Computed values

[r2SCAN meta-GGA] Ti at the Σ13 (320)[001] symmetric tilt grain boundary in fcc Cu, substituting on the most compressed Cu site, one solute atom per 0.69 nm² (remark: this method missed its lab check): energy change on moving the solute from a substitutional site in bulk Cu to the segregation site = 0.29 eV